Computed values

| crystal | symmetry | method | ρ [g/cm³] | ⟨d$_{NN}$⟩ [angstrom] | cell length a [angstrom] | lattice parameter c [angstrom] | mean Cs-site bond distance (CN = 8) [angstrom] |
|---|---|---|---|---|---|---|---|
| CsLiZnTe$_{2}$ | I-4m2 | DFT-PBEsol | 5.066 | 2.947 | 4.429 | 15.39 | 3.870 |